Calculated properties

1. Rb3Mn2I2Br5 [I4/mmm]: r2SCAN+U+rVV10 largest sphere-integrated spin magnetic moment 4.52 Bohr magnetons
2. C14H28Co3N6O20P4 [P-1, no. 2]: r2SCAN+rVV10 bulk modulus B_0 28 GPa
3. Bi3PdZr5 [P63/mcm, no. 193]: DFT (r2SCAN) electric field gradient V_zz at Pd 2.02 ×10²¹ V/m², asymmetry parameter η of the Pd EFG tensor 0.00, Pd quadrupolar coupling magnitude 32.3 MHz, position of the highest-frequency peak in the palladium NQR spectrum 9.69 MHz, electric field gradient V_zz at Bi 8.55 ×10²¹ V/m², asymmetry parameter η of the Bi EFG tensor 0.17
4. Sn3Hf5N [P63/mcm, no. 193]: DFT (r2SCAN) average Bader volume per Hf atom 15.5 Å^3, average Bader volume per Sn atom 27.3 Å^3, average Bader volume per N atom 12.5 Å^3
5. Cs4Mg3CdF12 [R-3m]: r2SCAN shifted to the HSE06 gap E_onset (direct absorption, α = 1/μm) 7.92 eV, calculated E_onset − E_g 0.16 eV, E_onset (direct absorption, α = 10/μm) 8.40 eV, absorption coefficient at 589 nm from direct transitions 0.00 per μm, maximum theoretical PV efficiency for a 0.5-micrometer-thick absorber (direct absorption only) 0.0 %
6. Ag3Mg2Y [P4/mmm, no. 123]: DFT (r2SCAN) CIELAB lightness L* 85, CIELAB a* -2, b* 12, chroma C* 12
7. Zn2Co2Mo [Cmmm, no. 65]: DFT (r2SCAN) net magnetic moment μ 0.0 μ_B/atom
8. BiPd6Ca2 [C2/m, no. 12]: DFT (r2SCAN) average net Bader charge per Ca atom 1.42 e, average net Bader charge per Pd atom -0.50 e, average net Bader charge per Bi atom 0.18 e